Sc5Rh6Sn [Cmmm] by r2SCAN -> mean Bader effective charge Q_B of Sc 1.58 e, mean Bader effective charge Q_B of Rh -1.37 e, mean Bader effective charge Q_B of Sn 0.33 e
LaPtIn4 [Cmcm] by r2SCAN -> mean Bader effective charge Q_B of La 1.44 e, mean Bader effective charge Q_B of Pt -1.49 e, mean Bader effective charge Q_B of In 0.01 e
Ni1 Np1 O6 Ra2 [Fm-3m] by r2SCAN+U -> mean Bader effective charge Q_B of Ra 1.63 e, mean Bader effective charge Q_B of Ni 1.35 e, mean Bader effective charge Q_B of Np 2.70 e, mean Bader effective charge Q_B of O -1.22 e
hexagonal Laves phase NbFe2 by r2SCAN -> mean Bader effective charge Q_B of Nb 0.83 e, mean Bader effective charge Q_B of Fe -0.42 e
Co12 Sc2 Si7 [P-6] by r2SCAN -> mean Bader effective charge Q_B of Sc 1.65 e, mean Bader effective charge Q_B of Co -0.44 e, mean Bader effective charge Q_B of Si 0.29 e
Br6 Pb1 Pu1 [C2/m] by r2SCAN+rVV10 -> mean Bader effective charge Q_B of Pb 1.24 e, mean Bader effective charge Q_B of Pu 2.06 e, mean Bader effective charge Q_B of Br -0.55 e
YIrSbO [P4/nmm] by r2SCAN -> mean Bader effective charge Q_B of Y 2.12 e, mean Bader effective charge Q_B of Ir -0.74 e, mean Bader effective charge Q_B of Sb 0.08 e, mean Bader effective charge Q_B of O -1.45 e
C8H24FeGe4N2S10 [I-4] by r2SCAN+rVV10 -> mean Bader effective charge Q_B of N -1.08 e, mean Bader effective charge Q_B of H 0.08 e, mean Bader effective charge Q_B of Fe 1.11 e, mean Bader effective charge Q_B of Ge 1.40 e, mean Bader effective charge Q_B of C 0.23 e, mean Bader effective charge Q_B of S -0.83 e
Mn10 Si2 Zr1 [P2_1] by r2SCAN -> mean Bader effective charge Q_B of Zr 1.46 e, mean Bader effective charge Q_B of Mn 0.03 e, mean Bader effective charge Q_B of Si -0.90 e
KUSe2Cl [P21/m] by r2SCAN+rVV10 -> mean Bader effective charge Q_B of K 0.84 e, mean Bader effective charge Q_B of U 2.04 e, mean Bader effective charge Q_B of Se -1.09 e, mean Bader effective charge Q_B of Cl -0.71 e
C10H10Br4MnN2 [C2/c] by r2SCAN+rVV10 -> mean Bader effective charge Q_B of N -1.36 e, mean Bader effective charge Q_B of H 0.22 e, mean Bader effective charge Q_B of Mn 1.34 e, mean Bader effective charge Q_B of C 0.20 e, mean Bader effective charge Q_B of Br -0.72 e
americium [P6_3/mmc] by r2SCAN -> mean Bader effective charge Q_B of Am 0.00 e
MgZn3 [P63/mmc] by r2SCAN -> mean Bader effective charge Q_B of Mg 1.58 e, mean Bader effective charge Q_B of Zn -0.53 e
In1 N2 Sn1 Y4 [P-6m2] by r2SCAN -> mean Bader effective charge Q_B of Y 1.65 e, mean Bader effective charge Q_B of In -1.27 e, mean Bader effective charge Q_B of Sn -1.23 e, mean Bader effective charge Q_B of N -2.06 e
RaSrMgSb2 [Cmc21] by r2SCAN+rVV10 -> mean Bader effective charge Q_B of Ra 1.36 e, mean Bader effective charge Q_B of Sr 1.37 e, mean Bader effective charge Q_B of Mg 1.50 e, mean Bader effective charge Q_B of Sb -2.11 e
Bi2 Np1 Rb2 S6 [C2/m] by r2SCAN+rVV10 -> mean Bader effective charge Q_B of Rb 0.82 e, mean Bader effective charge Q_B of Bi 1.38 e, mean Bader effective charge Q_B of Np 2.04 e, mean Bader effective charge Q_B of S -1.07 e